DFT results

We ran r2SCAN meta-GGA on LaAgSi (P63/mmc) and found that its real part of the dielectric function at 633 nm is 0.17 and its ε2 at 633 nm is 15.
We ran r2SCAN meta-GGA on CaCuIn3 (I4mm) and found that its real part of the dielectric function at 633 nm is -5.3 and its ε2 at 633 nm is 26.
When ZrPdCu2 (No. 63) is calculated with r2SCAN meta-GGA, the real part of the dielectric function at 633 nm is 8.0 and the ε2 at 633 nm is 25.
When CaRhAlSi2 (No. 119) is calculated with r2SCAN meta-GGA, the real part of the dielectric function at 633 nm is 8.1 and the ε2 at 633 nm is 21.
We ran r2SCAN meta-GGA on Ti2TaV2B6 (No. 65) and found that its real part of the dielectric function at 633 nm is 4.4 and its ε2 at 633 nm is 21.
We ran r2SCAN meta-GGA on SrCu4BiP2 (No. 123) and found that its real part of the dielectric function at 633 nm is 1.6 and its ε2 at 633 nm is 11.
When TiSbSe4 (No. 12) is calculated with r2SCAN+rVV10, the real part of the dielectric function at 633 nm is 7.8 and the ε2 at 633 nm is 7.5.
We ran r2SCAN meta-GGA on Sr2CuAu6Si (R-3m) and found that its real part of the dielectric function at 633 nm is -7.2 and its ε2 at 633 nm is 12.
When Pd12Ga3Sb (No. 123) is calculated with r2SCAN meta-GGA, the real part of the dielectric function at 633 nm is -5.6 and the ε2 at 633 nm is 30.
We ran r2SCAN meta-GGA on ScPdZn (P-62m) and found that its real part of the dielectric function at 633 nm is -8.1 and its ε2 at 633 nm is 18.
We ran r2SCAN meta-GGA on Hf2TaSi2 (No. 127) and found that its real part of the dielectric function at 633 nm is 2.7 and its ε2 at 633 nm is 18.
When Sc3Ru2PdSn3 (No. 189) is calculated with r2SCAN meta-GGA, the real part of the dielectric function at 633 nm is 6.8 and the ε2 at 633 nm is 17.